{"formula": "atomic I adsorbed on Si-terminated Mo3Si(110) precovered with 8.9 Si per nm²", "case": "1.35 nm² cell", "xc": "rev-vdW-DF2", "remark": "this method missed its lab check on clean surfaces", "energy of adsorption (negative = exothermic) [eV]": -2.49, "coverage-induced change in adsorption energy from the clean surface (positive if weaker) [eV]": 0.07}
{"formula": "Mn at the coincidence interface of Cu(001) with TiN(001)", "case": "one solute atom per 0.83 nm², matched at 13:9 surface cells, rotated by 33.7°, TiN strained by 1.5% and 1.5%", "xc": "r²SCAN", "remark": "this method missed its lab check; an idealized interface, with no sites tried inside the TiN", "Δ(2γ_int) per solute atom in the Rice-Wang model, solute on the Cu fracture surface (negative = embrittling) [eV]": 0.30, "change in work of separation per unit area (solute on the Cu fracture surface) [J m-2]": 0.06}
{"formula": "low-density a-InGaZnO4 model with ρ = 4.75 g·cm⁻³", "case": "In atom (neighbours O at 2.04, 2.16, 2.16 and 2.24 Å; H at 1.82 Å; nearest metal In at 3.04 Å; 1.66 Å from the defect) at an O vacancy holding one H (charge +1; as H on metal; the missing O was bonded to 2 In and 1 Zn; nearest metals In at 1.7 Å, In at 2.4 Å, Ga at 3.1 Å, Zn at 3.3 Å and In at 3.6 Å)", "xc": "HSE06 on r2SCAN geometries", "remark": "such values missed their lab check, which had only other elements; a learned potential made the glass", "¹¹⁵In quadrupolar coupling constant C_Q [MHz]": -313, "electric-field-gradient (EFG) asymmetry η": 0.65}
{"formula": "gaseous Ru(MeCp)2", "case": "name: bis(methylcyclopentadienyl)ruthenium", "xc": "r2SCAN-D4//ωB97X-D3(BJ)", "remark": "not checked against measurements", "IE_ad [eV]": 6.85}